## trigonal Ag2 La1 Li1 P2 (#164)
MACE-MPA-0 (machine-learned potential) results
remark: without LO-TO splitting
highest phonon wavenumber at q = 0 (without LO–TO splitting): 292 cm^-1

## trigonal Pt1 Ti1 Zn1 (#164)
MACE-MPA-0 (machine-learned potential) results
elastic tensor component C$_{44}$: 20.74 GPa
Poisson's ratio ν$_{H}$ in the Hill approximation: 0.386
longitudinal sound speed in the polycrystalline material: 4.474 km s⁻¹
polycrystalline transverse sound velocity: 1.929 km s⁻¹
θ$_{D}$ from elastic constants: 260.1 K

## orthorhombic I3 K1 Sr1 (#63)
PBEsol results
V/N: 42 Å³ per atom

## tetragonal Ge3 Mg4 Sr1 (#123)
PBEsol results
remark: without LO-TO splitting
highest phonon wavenumber at q = 0 (without LO–TO splitting): 290 cm^-1